Computed values

crystal, system, theory, remark, thermodynamic threshold (T = 0 K) [eV]
gas-phase dissociative ionization e⁻ + AlH2(OtBu) → AlH(OtBu)⁺ (rearranged) + H + 2 e⁻, -, CCSD(T)//ωB97X-D3(BJ), not checked against measurements, 10.21
gas-phase dissociative attachment (e + C₂H₃Cl → CH₂ + CHCl⁻), parent molecule: chloroethylene, CCSD(T)//ωB97X-D3(BJ), not checked against measurements, 5.80